We ran r2SCAN on an Al dopant on a C site (AlC) in Si₂CN₄ (space group Aea2) (remark: the spin is unsure) and found that its number of singly occupied orbitals in the +3 charge state is 2, its number of singly occupied orbitals in the +1 charge state is 2, its number of singly occupied orbitals in the 0 charge state is 1, its number of singly occupied orbitals in the -1 charge state is 0.0, its on-site magnetic moment of Al in the +3 charge state, integrated over the PAW sphere is 0.02 μ_B and its on-site magnetic moment of Al in the +1 charge state, integrated over the PAW sphere is -0.02 μ_B.
We ran r2SCAN on B on Ga's site in β-Ga2O3 (space group C2/m) (on the 4i site with 4 O neighbours at a mean 1.85 Å) and found that its number of singly occupied orbitals in the +1 charge state is 1 and its number of singly occupied orbitals in the 0 charge state is 0.0.
We ran r2SCAN+rVV10 on a C interstitial (Cᵢ) in cristobalite-like GeSe₂ (space group I-42d) (remark: the spin is unsure; a lower state may be missing) and found that its number of singly occupied orbitals in the +2 charge state is 0.0, its number of singly occupied orbitals in the +1 charge state is 1, its number of singly occupied orbitals in the 0 charge state is 0.0, its number of singly occupied orbitals in the -1 charge state is 1, its number of singly occupied orbitals in the -2 charge state is 0.0 and its on-site magnetic moment of C in the +1 charge state, integrated over the PAW sphere is 0.01 μ_B.
We ran r2SCAN on a Ni dopant on an Al site (NiAl) in rhombohedral AlF₃ and found that its number of singly occupied orbitals in the +1 charge state is 0.0, its number of singly occupied orbitals in the -1 charge state is 2 and its on-site magnetic moment of Ni in the -1 charge state, integrated over the PAW sphere is 1.78 μ_B.
We ran r2SCAN on Rh on Ge's site in diamond-cubic Ge (space group Fd-3m) (remark: the spin is unsure) and found that its number of singly occupied orbitals in the +1 charge state is 0.0, its number of singly occupied orbitals in the 0 charge state is 1, its number of singly occupied orbitals in the -1 charge state is 0.0 and its on-site magnetic moment of Rh in the 0 charge state, integrated over the PAW sphere is 0.29 μ_B.
We ran r2SCAN+rVV10 on a Ru interstitial (Ruᵢ) in monoclinic As₂Se₃ (space group P2₁/c) (remark: the spin is unsure; a lower state may be missing) and found that its number of singly occupied orbitals in the +2 charge state is 0.0, its number of singly occupied orbitals in the +1 charge state is 1, its number of singly occupied orbitals in the 0 charge state is 0.0, its number of singly occupied orbitals in the -1 charge state is 1, its number of singly occupied orbitals in the -2 charge state is 0.0 and its on-site magnetic moment of Ru in the +1 charge state, integrated over the PAW sphere is 0.55 μ_B.
When a Ta interstitial (Taᵢ) in GaInZnO₄ (space group R3m) is calculated with r2SCAN (remark: the spin is unsure; a lower state may be missing), the number of singly occupied orbitals in the +4 charge state is 1 and the number of singly occupied orbitals in the +3 charge state is 0.0.
We ran r2SCAN on an Ir dopant on a Hf site (IrHf) in HfO₂ (space group Pca2₁) (remark: the spin is unsure) and found that its number of singly occupied orbitals in the +3 charge state is 2, its number of singly occupied orbitals in the +2 charge state is 3, its number of singly occupied orbitals in the 0 charge state is 1, its number of singly occupied orbitals in the -1 charge state is 0.0, its number of singly occupied orbitals in the -3 charge state is 0.0 and its on-site magnetic moment of Ir in the +3 charge state, integrated over the PAW sphere is 0.87 μ_B.
We ran r2SCAN on a C dopant on a Ga site (CGa) in zinc-blende GaP and found that its number of singly occupied orbitals in the +1 charge state is 0.0, its number of singly occupied orbitals in the 0 charge state is 1, its number of singly occupied orbitals in the -1 charge state is 0.0, its number of singly occupied orbitals in the -2 charge state is 1, its on-site magnetic moment of C in the 0 charge state, integrated over the PAW sphere is 0.31 μ_B and its on-site magnetic moment of C in the -2 charge state, integrated over the PAW sphere is 0.13 μ_B.
We ran r2SCAN on interstitial N in hexagonal La2O3 (space group P-3m1) (remark: the spin is unsure; a lower state may be missing; the guest may have taken a host atom's site) and found that its number of singly occupied orbitals in the -3 charge state is 0.0.
When a K interstitial (Kᵢ) in alpha-quartz SiO₂ (space group P3₂21) is calculated with r2SCAN (remark: a lower state may be missing), the number of singly occupied orbitals in the +1 charge state is 0.0 and the number of singly occupied orbitals in the 0 charge state is 1.
We ran r2SCAN+rVV10 on a Mg interstitial (Mgᵢ) in 2H-MoSe₂ (space group P6₃/mmc) (remark: a lower state may be missing) and found that its number of singly occupied orbitals in the +2 charge state is 0.0, its number of singly occupied orbitals in the +1 charge state is 1, its number of singly occupied orbitals in the 0 charge state is 0.0 and its on-site magnetic moment of Mg in the +1 charge state, integrated over the PAW sphere is 0.04 μ_B.
We ran r2SCAN on a Ni interstitial (Niᵢ) in zinc-blende ZnSe (space group F-43m) (remark: a lower state may be missing) and found that its number of singly occupied orbitals in the +2 charge state is 2, its number of singly occupied orbitals in the +1 charge state is 1, its number of singly occupied orbitals in the 0 charge state is 0.0, its on-site magnetic moment of Ni in the +2 charge state, integrated over the PAW sphere is 1.30 μ_B and its on-site magnetic moment of Ni in the +1 charge state, integrated over the PAW sphere is 0.78 μ_B.
We ran r2SCAN on interstitial P in InAl7N8 (space group Cm) (an ordered alloy) (remark: the spin is unsure; a lower state may be missing; the guest may have taken a host atom's site) and found that its number of singly occupied orbitals in the +5 charge state is 0.0.
We ran r2SCAN on a Pt dopant on a C site (PtC) in 4H-SiC (space group P6₃mc) (substitutional site 2a, coordination number 4 with Si ligands, mean bond length at the site 1.89 Å) and found that its number of singly occupied orbitals in the +2 charge state is 0.0, its number of singly occupied orbitals in the +1 charge state is 1, its number of singly occupied orbitals in the 0 charge state is 0.0 and its on-site magnetic moment of Pt in the +1 charge state, integrated over the PAW sphere is 0.10 μ_B.
We ran r2SCAN on an As dopant on a F site (AsF) in fluorite CaF₂ and found that its number of singly occupied orbitals in the -2 charge state is 0.0, its on-site magnetic moment of As in the +3 charge state, integrated over the PAW sphere is 0.41 μ_B, its on-site magnetic moment of As in the +1 charge state, integrated over the PAW sphere is 0.41 μ_B and its on-site magnetic moment of As in the -1 charge state, integrated over the PAW sphere is 0.39 μ_B.
We ran r2SCAN on a C dopant on a Be site (CBe) in wurtzite BeO and found that its number of singly occupied orbitals in the +2 charge state is 0.0, its number of singly occupied orbitals in the 0 charge state is 0.0, its number of singly occupied orbitals in the -2 charge state is 0.0, its number of singly occupied orbitals in the -3 charge state is 1, its number of singly occupied orbitals in the -4 charge state is 0.0 and its on-site magnetic moment of C in the -3 charge state, integrated over the PAW sphere is 0.32 μ_B.
We ran r2SCAN on a Ru interstitial (Ruᵢ) in rutile GeO₂ (space group P4₂/mnm) (remark: the spin is unsure; a lower state may be missing) and found that its number of singly occupied orbitals in the +4 charge state is 2, its number of singly occupied orbitals in the +3 charge state is 1, its number of singly occupied orbitals in the +2 charge state is 0.0, its number of singly occupied orbitals in the +1 charge state is 1, its on-site magnetic moment of Ru in the +4 charge state, integrated over the PAW sphere is 1.47 μ_B and its on-site magnetic moment of Ru in the +3 charge state, integrated over the PAW sphere is 0.81 μ_B.
We ran r2SCAN on a Se dopant on a Ge site (SeGe) in zinc-blende Ge₀.₅Si₀.₅ and found that its number of singly occupied orbitals in the +2 charge state is 0.0, its number of singly occupied orbitals in the +1 charge state is 1, its number of singly occupied orbitals in the 0 charge state is 0.0 and its on-site magnetic moment of Se in the +1 charge state, integrated over the PAW sphere is 0.06 μ_B.
We ran r2SCAN on a La dopant on an Y site (LaY) in rhombohedral YOF (space group R-3m) and found that its number of singly occupied orbitals in the +3 charge state is 1, its number of singly occupied orbitals in the +2 charge state is 0.0, its number of singly occupied orbitals in the +1 charge state is 1, its number of singly occupied orbitals in the 0 charge state is 0.0 and its number of singly occupied orbitals in the -1 charge state is 1.
We ran r2SCAN+rVV10 on a Ru interstitial (Ruᵢ) in GeAsSe (space group Pnna) (remark: the spin is unsure; a lower state may be missing) and found that its number of singly occupied orbitals in the +2 charge state is 0.0, its number of singly occupied orbitals in the +1 charge state is 1, its number of singly occupied orbitals in the 0 charge state is 0.0, its number of singly occupied orbitals in the -1 charge state is 1, its number of singly occupied orbitals in the -3 charge state is 1 and its on-site magnetic moment of Ru in the +1 charge state, integrated over the PAW sphere is 0.26 μ_B.
When a Zr dopant on a Mg site (ZrMg) in rutile MgF₂ is calculated with r2SCAN (remark: the spin is unsure), the number of singly occupied orbitals in the +2 charge state is 0.0, the number of singly occupied orbitals in the +1 charge state is 1, the number of singly occupied orbitals in the 0 charge state is 2, the on-site magnetic moment of Zr in the +1 charge state, integrated over the PAW sphere is 0.75 μ_B and the on-site magnetic moment of Zr in the 0 charge state, integrated over the PAW sphere is 1.38 μ_B.
When a N dopant on a S site (NS) in tungstenite (WS₂) (space group P6₃/mmc) is calculated with r2SCAN+rVV10, the number of singly occupied orbitals in the 0 charge state is 1, the number of singly occupied orbitals in the -1 charge state is 0.0 and the on-site magnetic moment of N in the 0 charge state, integrated over the PAW sphere is 0.14 μ_B.
When La on Hf's site in HfZrO4 (space group P-1) (an ordered alloy) is calculated with r2SCAN, the number of singly occupied orbitals in the +1 charge state is 0.0, the number of singly occupied orbitals in the 0 charge state is 1 and the number of singly occupied orbitals in the -1 charge state is 0.0.
When a Mo interstitial (Moᵢ) in α-Al₂O₃ (space group R-3c) is calculated with r2SCAN (remark: the spin is unsure; a lower state may be missing; the guest may have taken a host atom's site), the number of singly occupied orbitals in the +5 charge state is 1, the number of singly occupied orbitals in the +4 charge state is 2, the number of singly occupied orbitals in the +3 charge state is 3, the on-site magnetic moment of Mo in the +5 charge state, integrated over the PAW sphere is 0.84 μ_B, the on-site magnetic moment of Mo in the +4 charge state, integrated over the PAW sphere is 1.68 μ_B and the on-site magnetic moment of Mo in the +3 charge state, integrated over the PAW sphere is 2.52 μ_B.
When interstitial Si in Cu2O (space group Pn-3m) is calculated with r2SCAN (remark: the spin is unsure; a lower state may be missing), the number of singly occupied orbitals in the +2 charge state is 0.0, the number of singly occupied orbitals in the +1 charge state is 1, the number of singly occupied orbitals in the 0 charge state is 0.0, the number of singly occupied orbitals in the -1 charge state is 1, the on-site magnetic moment of Si in the +1 charge state, integrated over the PAW sphere is 0.06 μ_B and the on-site magnetic moment of Si in the -1 charge state, integrated over the PAW sphere is 0.06 μ_B.
We ran r2SCAN+rVV10 on a Mn dopant on a B site (MnB) in hexagonal BN and found that its number of singly occupied orbitals in the +1 charge state is 3, its number of singly occupied orbitals in the 0 charge state is 4, its number of singly occupied orbitals in the -1 charge state is 5, its number of singly occupied orbitals in the -2 charge state is 4, its on-site magnetic moment of Mn in the +1 charge state, integrated over the PAW sphere is 2.74 μ_B and its on-site magnetic moment of Mn in the 0 charge state, integrated over the PAW sphere is 3.48 μ_B.
We ran r2SCAN on an Ir dopant on a Si site (IrSi) in ordered Ge₀.₂₅Si₀.₇₅ (space group P-4m2) (at the 1c lattice site of an ordered alloy, surrounded by 4 silicon atoms averaging 2.36 Å from the site) (remark: the spin is unsure) and found that its number of singly occupied orbitals in the +1 charge state is 0.0, its number of singly occupied orbitals in the 0 charge state is 1, its number of singly occupied orbitals in the -1 charge state is 0.0 and its on-site magnetic moment of Ir in the 0 charge state, integrated over the PAW sphere is 0.21 μ_B.
When a Fe dopant on an Al site (FeAl) in Al₃YN₄ (space group Cm) (alloy with ordered site occupancy, 2a crystallographic site with 4 adjacent nitrogen atoms, 1.96 Å away on average) is calculated with r2SCAN, the number of singly occupied orbitals in the +3 charge state is 2, the number of singly occupied orbitals in the +2 charge state is 3, the number of singly occupied orbitals in the +1 charge state is 4, the number of singly occupied orbitals in the 0 charge state is 5, the number of singly occupied orbitals in the -1 charge state is 4 and the on-site magnetic moment of Fe in the +3 charge state, integrated over the PAW sphere is 1.45 μ_B.
We ran r2SCAN on an As dopant on an O site (AsO) in ZrO₂ (space group Pca2₁) (4a site, nearest neighbours 3 Zr + 1 O, d_avg = 2.23 Å) and found that its number of singly occupied orbitals in the +5 charge state is 0.0, its number of singly occupied orbitals in the +3 charge state is 0.0, its number of singly occupied orbitals in the +1 charge state is 0.0, its number of singly occupied orbitals in the 0 charge state is 1, its number of singly occupied orbitals in the -1 charge state is 0.0 and its on-site magnetic moment of As in the 0 charge state, integrated over the PAW sphere is 0.35 μ_B.
When Zn on Ti's site in anatase TiO2 (space group I41/amd) is calculated with r2SCAN (remark: the spin is unsure), the number of singly occupied orbitals in the +1 charge state is 1, the number of singly occupied orbitals in the 0 charge state is 0.0 and the number of singly occupied orbitals in the -2 charge state is 0.0.
When a H interstitial (Hᵢ) in C (space group Fd-3m) is calculated with r2SCAN, the number of singly occupied orbitals in the +1 charge state is 0.0, the number of singly occupied orbitals in the 0 charge state is 1, the number of singly occupied orbitals in the -1 charge state is 0.0 and the on-site magnetic moment of H in the 0 charge state, integrated over the PAW sphere is 0.04 μ_B.